Measurements on InAs (F-43m) find a surface energy of 0.43 J/m² (single crystal, (110) face, indentation).
Q: What does DFT-LDA give for a (11-20) slab of WZ InAs (10.7 Å film)?
A: The surface formation energy is 0.6 J/m².

As measured, Co (Fm-3m) has a mean surface energy of 1.95 J/m² (solid at melting point).
Q: What does DFT-LDA give for a (110) slab of fcc Co (8.7 Å film)?
A: The surface formation energy is 3.2 J/m².

Task: estimate the DFT (PBEsol) result for a (110) slab of vanadium tantalum carbide VTaC2 [P4/mmm, tetragonal] (4.3 Å film).
Answer: surface formation energy 1.8 J/m²

Q: What does MACE-MPA-0 (machine-learned potential) give for a (001) slab of Al4GeO8 [C2/m, monoclinic] (7.6 Å film)?
A: The surface formation energy is 1.1 J/m².

Q: What does DFT-LDA give for a (11-20) slab of Al2CTe [R3m, rhombohedral] (7.3 Å film) (remark: doubtful: it includes the strain energy of another functional's geometry)?
A: The surface formation energy is 0.7 J/m².

Task: estimate the PET-OMat-S (machine-learned potential) result for the (0001) surface of ScAu3 [P63/mmc] (12.0 Å film).
Answer: surface formation energy 1.0 J/m²

Q: What does DFT (PBEsol) give for the (100) surface of NiAl5 [C2/m] (6.7 Å film)?
A: The surface formation energy is 1.0 J/m².

Task: estimate the DFT (PBE) result for a (100) slab of iron aluminum fluoride FeAlF5 [Immm, orthorhombic] (9.0 Å film).
Answer: surface formation energy 0.6 J/m²

Task: estimate the DFT (PBEsol) result for a (100) slab of B2Te5 [I4/m, tetragonal] (4.0 Å film) (remark: doubtful: it includes the strain energy of another functional's geometry).
Answer: surface formation energy 0.4 J/m²

Task: estimate the DFT (PBEsol) result for a (010) slab of C54-TiSi2 (10.2 Å film).
Answer: surface formation energy 2.2 J/m²

Task: estimate the r2SCAN meta-GGA result for the (010) surface of In4O3Te3 [Cm] (6.3 Å film) (remark: doubtful: it includes the strain energy of another functional's geometry).
Answer: surface formation energy 0.5 J/m²

Task: estimate the PBE+D3(BJ) result for the (11-20) surface of wurtzite CuCl [P63mc] (7.7 Å film) (remark: doubtful: it includes the strain energy of another functional's geometry).
Answer: surface formation energy 0.3 J/m²